Compound	Space group	Theory	Result
CdK3H5	I4/mcm, #140	r²SCAN	energy separation between the two highest valence bands 0.16 eV
MoCaB3	P21/m, #11	r²SCAN	dNN(B–B) 1.73 Å; Mo–B nearest-neighbor distance 2.30 Å; Ca–B nearest-neighbor distance 2.63 Å
InFeZr2	P4/mmm, #123	r²SCAN	L* value 78; CIE a* -1; CIELAB b* 1; colour coordinate C* (CIELAB) 2
Zn4PtLa	Pmma, #51	r²SCAN	L* value 79; CIE a* -4; CIELAB b* 2; colour coordinate C* (CIELAB) 5
Ni4CoFeS8	F-43m	r²SCAN	logarithmic volume derivative of the magnetic moment 1.62; bulk modulus 86.7 GPa
Rb2(O2)Br2	P-3m1	r2SCAN+rVV10	VBM offset between the two spin channels 0.01 eV; absolute difference between majority- and minority-spin CBM energies 3.06 eV
V6BP2	P-62m, #189	r²SCAN	unscreened Drude plasma energy 2.21 eV; lowest bare plasma energy over all polarisations 2.12 eV; lowest plasmon frequency 10.06 eV; plasmonic FOM (−Re ε/Im ε) at 633 nm 0.08; αs (opaque sample) 40 %; daylight transmittance of a 10 nm film 17 %
Pt9Mg2Sc	P4/mmm, #123	r²SCAN	plasma frequency 5.29 eV; RMS Fermi velocity 4.48 ×10⁵ m/s; product of electrical resistivity ρ and carrier mean free path λ 8.79 ×10⁻¹⁶ Ω m²; smallest principal plasma frequency 4.42 eV; largest principal value of ωp 5.68 eV; ρλ product along the best axis 7.80 ×10⁻¹⁶ Ω m²